| compound | space group | system | theory | remark | result |
|---|---|---|---|---|---|
| In3Ga2Al2Sb7 | Cm | neutral In vacancy (site 2 of 3), 42-atom cell | HSE | doubtful | total magnetic moment per cell 0.000 μ_B; maximum local spin moment 0.203 μ_B |
| wurtzite indium phosphide | - | As substitutional on P, 1 in 18 | HSE | doubtful: it includes the strain energy of another functional's geometry | substitutional energy -0.01 eV |